First-principles data

HSE06 run on interstitial O in amorphous In-Ga oxide (In:Ga = 2:1), at a site where it rests at charge 0 as a peroxide ion, with O bonded to Ga at 1.90 Å, In at 2.28 Å, and O bonded to Ga at 1.89 Å, In at 2.48 Å (remark: a learned potential made the glass; not checked against measurements, and a related check on crystals missed; one site in one model) finished: transition level above valence band (0/-2) = 1.73 eV
HSE06 run on nitrogen substituting for oxygen in amorphous indium gallium oxide with In:Ga = 1:2, at an O site originally bonded to Ga at 1.87 Å, Ga at 1.88 Å, Ga at 2.04 Å (remark: a learned potential made the glass; not checked against measurements, and a related check on crystals missed; a single hole may be bound too weakly; one site in one model) finished: effective correlation energy U = -0.04 eV
transition-state theory on optB88-vdW//r2SCAN+rVV10 (no better than guessing on published processes) run on clean (110) surface of molybdenum in comparison with amorphous SiO2 bearing 4.1 OH per square nanometer, initial uptake of tetrakis(dimethylamido)molybdenum after the inhibitor acetylacetone (enol) (100 Pa; a full layer wherever it stays), precursor at 10 Pa (remark: r2SCAN+rVV10 missed its lab check on sticking probabilities; first steps on ideal surfaces, not a film's selectivity; one patch of a glass that a learned potential made; the slab has a lower form; this approach missed its lab check on selectivity; uptake on Mo(110) may be too high; uptake on SiO2 may be too high) finished: log10 of the uptake rate on Mo(110) over that on SiO2 (150 °C) = -24.9, log10 of the uptake rate on Mo(110) over that on SiO2 (250 °C) = -21.9, log10 of the uptake rate on Mo(110) over that on SiO2 (350 °C) = -19.9
ωB97M-V/SMD//B3LYP-D4 with no outer waters run on [Ni(C3H4N2)(H2O)5]²⁺ + C3H4N2 ⇌ [Ni(C3H4N2)2(H2O)4]²⁺ + H2O in water, ligand, in any protonation state: imidazole (remark: this method missed its lab check; the method's mean absolute error on like measurements is 8.1 log units) finished: log10 of the binding constant at 25 °C = 3.2, standard Gibbs energy of reaction at 25 °C = -18.4 kJ/mol
r2SCAN run on wurtzite GaN with 4.17% Li and 4.17% P on the cation sublattice, stress-free, one quasi-random Ga44Li2P2N48 cell (remark: not checked against measurements) finished: static permittivity perpendicular to c (at fixed strain) = 10.04, static permittivity along c (at fixed strain) = 11.02
RPBE//r2SCAN+rVV10 run on Mo(110) with 5.4 Cl per nm² on its terrace, etch step *MoOCl3 + *Cl → MoOCl4(g) (the Mo is an adatom, and takes Cl from the terrace), 1.12 nm² cell (remark: not checked against measurements) finished: reaction energy (to the separated products) = 2.96 eV, reaction energy (to the adsorbed products, before desorption) = 0.69 eV, desorption energy of the gaseous product = 2.27 eV, reaction energy (to the adsorbed product in its lowest form found) = 0.06 eV, desorption energy of the gaseous product (from its lowest adsorbed form found) = 2.90 eV
ωB97M-V//ωB97X-D3(BJ) run on electron-impact fragmentation of PtCl4 gas into the cation PtCl3⁺ and the atomic anion Cl⁻ (remark: not checked against measurements) finished: thermochemical threshold energy at 0 K = 8.13 eV
HSE06 + Boltzmann transport with a constant mean free path run on B2 LuZn in No. 221, r2SCAN structure (remark: the same calculation in r2SCAN missed its lab check; the mean Hall coefficient's sign depends on the scattering that is assumed) finished: ordinary weak-field Hall coefficient at 295 K (negative if electron-like) = 1.14 ×10⁻¹⁰ m³/C
LAK + Landauer transport run on O at the Σ9 (111)/(-1-15)[1-10] asymmetric tilt grain boundary in fcc Cu, interstitial, 3.01 solute atoms per nm² (remark: the same calculation in r2SCAN missed its lab check on pure metals' clean boundaries; a lower structure may exist; may not be converged) finished: specific resistance added to the clean boundary's = 0.367 fΩ m², specific resistance = 0.513 fΩ m², mean electron reflection probability (incident from the (111) grain) = 36.1 %, mean electron reflection probability (incident from the (-1-15) grain) = 36.9 %, Landauer conductance per area = 0.7118 ×10¹⁵ S/m²
PBEsol run on anatase-type TiO2 containing 1 oxygen vacancy and 2 Ti-site Sc for every 12 formula units, lowest arrangement found, stress-free (remark: the same calculation in r2SCAN+rVV10 missed its lab check; the rutile cell can't hold a distortion that may lower it; these methods wrongly put other TiO2 phases below rutile) finished: energy relative to the rutile phase = -76.4 meV per formula unit
rev-vdW-DF2 run on CO adsorbed on Ir(111), with a quarter layer of O in fcc hollows (2×2), coverage 0.98 per nm², intact finished: shortest bond from adsorbate C to surface Ir = 1.85 Å
r2SCAN run on crystalline silicon (Fd-3m) doped to 1.5×10²¹ cm⁻³ with substitutional aluminum (3.12 atomic percent), periodic array of neutral dopants, at the undoped r2SCAN lattice, no spin-orbit coupling (remark: the same calculation in HSE06 missed its lab check) finished: calculated change in the band gap (undoped host with as many holes in jellium) = 0.032 eV, optical effective mass (undoped host with as many holes in jellium) = 0.396 m_e, unscreened plasma energy (undoped host with as many holes in jellium) = 2.32 eV